Calculated properties

HfZr2O6 in I4/mmm
functional: SevenNet-0 (machine-learned potential)
V/N: 11 Å³ per atom

In3GaSe4 in P3m1
functional: PBE+D3(BJ)
V/N: 28 Å³ per atom